| formula | space group | method | remark | result |
|---|---|---|---|---|
| GaAl₆As₇ | I4̄m2 | mTASK | - | directionally averaged hole effective mass (harmonic mean) 0.301 m_e |
| YRhTe | F4̄3m | TM | - | directionally averaged hole effective mass (harmonic mean) 0.169 m_e |
| Cu₂ZnTiS₂Se₂ | Fmm2 | DFT-PBEsol | - | directionally averaged hole effective mass (harmonic mean) 0.802 m_e; G_Hill 17.48 GPa; Young's modulus (Voigt–Reuss–Hill average) 48.87 GPa; ν (Hill average) 0.398; aggregate compressional wave velocity VP 4.605 km s⁻¹ |
| LiZrPtIn | F4̄3m | HLE16 | - | directionally averaged hole effective mass (harmonic mean) 0.833 m_e |
| Sr₂ZnCdC₄N₈ | Amm2 | DFT-PBEsol | - | directionally averaged hole effective mass (harmonic mean) 1.641 m_e; frequency of the highest optical mode at Γ in the computed cell 2213 cm⁻¹ |
| Sc6YGaO12 | R-3 | HLE16 | doubtful | directionally averaged hole effective mass (harmonic mean) 5.545 m_e |
| CsVOBr₄ | C2 | DFT-PBEsol | doubtful | directionally averaged hole effective mass (harmonic mean) 2.305 m_e |
| ScGaAl₂O₆ | R3m | AM05 | - | directionally averaged hole effective mass (harmonic mean) 0.901 m_e |
| LaAuS₂O | P2₁ | DFT-PBEsol | doubtful | directionally averaged hole effective mass (harmonic mean) 1.655 m_e |
| CaSb₂TiO₆ | R3 | DFT-PBEsol | doubtful: two programs disagree under PBEsol | directionally averaged hole effective mass (harmonic mean) 6.295 m_e; aggregate compressional wave velocity VP 3.909 km s⁻¹; transverse elastic wave velocity in the polycrystal 2.010 km s⁻¹; ΘD (elastic) 275.3 K |
| Ba2Sr2Bi2O | I4/mmm | DFT-PBEsol | - | directionally averaged hole effective mass (harmonic mean) 0.195 m_e; G_Hill 21.97 GPa; Young's modulus (Voigt–Reuss–Hill average) 55.23 GPa; stiffness matrix element C11 78.78 GPa; stiffness matrix element C12 16.77 GPa; stiffness matrix element C13 23.05 GPa |
| Cd₃ZnSTe₃ | R3m | DFT-r2SCAN | - | directionally averaged hole effective mass (harmonic mean) 0.231 m_e |